DFT results

At the PBE+D3(BJ) level, Sb2S3 (R-3m) shows a lowest Γ-point phonon frequency excluding acoustic modes (imaginary reported as negative) of 56.34 1/cm.
According to SevenNet-0 (machine-learned potential), WFe2Al (Fm-3m) (remark: not the ground state) has a lowest Γ-point phonon frequency excluding acoustic modes (imaginary reported as negative) of 145.3 1/cm.
At the PET-MAD-S 1.6 (machine-learned potential) level, SiTi (Fm-3m) (-1.5% biaxial strain in the (001) plane) shows a lowest Γ-point phonon frequency excluding acoustic modes (imaginary reported as negative) of 414.8 1/cm.
At the MACE-MPA-0 (machine-learned potential) level, Al4CoPt (P4/mmm) shows a lowest Γ-point phonon frequency excluding acoustic modes (imaginary reported as negative) of 105.5 1/cm.
According to PET-OMat-S (machine-learned potential), TiTaSi2 (Cmmm) (-3% biaxial strain in the (001) plane) has a lowest Γ-point phonon frequency excluding acoustic modes (imaginary reported as negative) of -53.68 1/cm.
According to PBEsol, Ag6MgCl8 (Fm-3m) has a lowest Γ-point phonon frequency excluding acoustic modes (imaginary reported as negative) of 32.04 1/cm.
At the PET-MAD-S 1.6 (machine-learned potential) level, AgLi2SbO4 (P-6m2) shows a lowest Γ-point phonon frequency excluding acoustic modes (imaginary reported as negative) of 19.76 1/cm.
According to WC, GaInSb2 (P3m1) has a lowest Γ-point phonon frequency excluding acoustic modes (imaginary reported as negative) of 30.44 1/cm.
At the PET-OMAD-S (machine-learned potential) level, AlGaAsSb (P3m1) (-1.6% uniaxial strain along [0001]) shows a lowest Γ-point phonon frequency excluding acoustic modes (imaginary reported as negative) of 50.56 1/cm.
According to PBEsol, Sr2ZrSnO6 (I4/m) (-0.8% uniaxial strain along [001]) has a lowest Γ-point phonon frequency excluding acoustic modes (imaginary reported as negative) of -88.81 1/cm, a ⟨ε∞⟩ of 4.357, a direction-averaged n(0) of 2.087 and a birefringence Δn (ne − no) of 0.033.
According to SevenNet-0+D3(BJ) (machine-learned potential), Ti2N2FBr (Pmm2) has a lowest Γ-point phonon frequency excluding acoustic modes (imaginary reported as negative) of 60.88 1/cm.
At the PET-OMat-S (machine-learned potential) level, MgGeSSe (R3m) shows a lowest Γ-point phonon frequency excluding acoustic modes (imaginary reported as negative) of 68.61 1/cm.
According to PBE+D3(BJ), TiHfN2Cl2 (Pmm2) has a lowest Γ-point phonon frequency excluding acoustic modes (imaginary reported as negative) of 86.47 1/cm.
At the MACE-MPA-0 (machine-learned potential) level, Al5NiW2 (P4/mmm) shows a lowest Γ-point phonon frequency excluding acoustic modes (imaginary reported as negative) of 84.06 1/cm.
At the LDA level, TiS2 (P-3m1) (+1.2% uniaxial strain along [1-100]) shows a lowest Γ-point phonon frequency excluding acoustic modes (imaginary reported as negative) of 192.2 1/cm.
At the MACE-MPA-0 (machine-learned potential) level, MoCrC2 (P-3m1) shows a lowest Γ-point phonon frequency excluding acoustic modes (imaginary reported as negative) of 159.7 1/cm.
According to PET-OMAD-S (machine-learned potential), a 2D form of W2MoTe6 has a lowest Γ-point phonon frequency excluding acoustic modes (imaginary reported as negative) of 73.72 1/cm.
At the r2SCAN level, anti-Ruddlesden-Popper Ca4Sb2O (I4/mmm) (-3% biaxial strain in the (001) plane) shows a lowest Γ-point phonon frequency excluding acoustic modes (imaginary reported as negative) of -37.29 1/cm.
According to SevenNet-l3i5 (machine-learned potential), Hg2SeTe (R3m) (on the lattice of Cd2SeTe) has a lowest Γ-point phonon frequency excluding acoustic modes (imaginary reported as negative) of 17.76 1/cm.
At the PET-OMat-S (machine-learned potential) level, C11b WSi2 (-0.5% biaxial strain in the (001) plane) shows a lowest Γ-point phonon frequency excluding acoustic modes (imaginary reported as negative) of 260.5 1/cm.
At the PET-MAD-S 1.6 (machine-learned potential) level, Mo2VSc (P2/m) (-1.5% biaxial strain in the (010) plane) shows a lowest Γ-point phonon frequency excluding acoustic modes (imaginary reported as negative) of 152.3 1/cm.
According to PET-OMat-S (machine-learned potential), CuCrS2 (R3m) (+2% biaxial strain in the (0001) plane) has a lowest Γ-point phonon frequency excluding acoustic modes (imaginary reported as negative) of 68.07 1/cm.
At the PET-OMat-S (machine-learned potential) level, Pb2KBr5 (I4/mcm) shows a lowest Γ-point phonon frequency excluding acoustic modes (imaginary reported as negative) of 19.69 1/cm.
At the Stillinger-Weber (force field) level, HgCdSSe (P3m1) (+1.5% uniaxial strain along [11-20], other dimensions held) shows a lowest Γ-point phonon frequency excluding acoustic modes (imaginary reported as negative) of 67.37 1/cm.